β-Si₃N₄(0001) with 6.0 × 10¹⁴ F/cm² and 6.0 × 10¹⁴ NH/cm², etch step (*N)2(*NH)SiF + HF(g) + H2O(g) → (*N)(*NH)SiF2 + *NH + H2O(g) (HF breaking the Si-N back bond (to *N), with H2O as the proton's relay), in-plane cell area of 1.50 nm² | r2SCAN+rVV10 (remark: not checked against measurements) | co-adsorption energy of the two reactant molecules (negative if bound) -1.06 eV | overall reaction energy (isolated reactants to isolated products) 0.01 eV | ΔEr for the most favorable site identified (isolated reactants → isolated products) -0.34 eV | reaction energy before product desorption (relative to isolated reactants) -0.46 eV
SiO₂ (amorphous, F coverage 4.1 nm⁻²), etch step (*O)3SiF + HF(g) + HF(g) → (*O)2SiF2 + *OH + HF(g) (HF breaking the Si-O back bond, with a second HF as the proton's relay), at the silicon atom that originally has one 1.56 Å Si-F bond and 1.61, 1.62 and 1.64 Å Si-O bonds, losing the 1.64 Å bond, 1.45 nm² per cell | HSE06-D3(BJ)//r2SCAN+rVV10 with a ωB97M-V cluster correction (remark: not checked against measurements; one patch of a glass that a learned potential made; one site of one small amorphous model; the surface is metastable, as it has a lower form) | co-adsorption energy of the two reactant molecules (negative if bound) -0.64 eV | overall reaction energy (isolated reactants to isolated products) -1.20 eV | reaction energy before product desorption (relative to isolated reactants) -1.53 eV | desorption energy of the gas-phase product 0.33 eV